Simulation summary

r²SCAN predicts that In6Se3S4 (space group R3, No. 146) has an α²F-weighted log-average phonon energy from r2SCAN of 12.6 meV, an intrinsic London penetration depth calculated with r²SCAN of 74 nm, a ξ_clean (r²SCAN) of 71 nm, a Fermi-surface variation of the superconducting energy gap Δ calculated with r2SCAN of 24 % and a r2SCAN product λ⟨ω²⟩ of EPC constant and mean square phonon frequency of 191 meV².
r²SCAN gives Ra4Pb3Sn (space group Pmm2, No. 25) an α²F-weighted log-average phonon energy from r2SCAN of 6.5 meV and a product λ⟨ω²⟩ of EPC constant and mean square phonon frequency of 12 meV².